First-principles data

rev-vdW-DF2 predicts that the reaction Mo(N(CH3)2)4* → Mo(N(CH3)2)3* + N(CH3)2* on Mo(110) precovered with 11.4 H per nm² (1.75 nm² cell) has a breaking Mo-N bond distance at the TS of 2.74 angstrom, an imaginary frequency of the transition state (magnitude, rigid slab) of 69 1/cm, a q_ads(TS), net Bader charge of -0.68 e and a zero-point energy correction to the forward activation energy of -0.03 eV.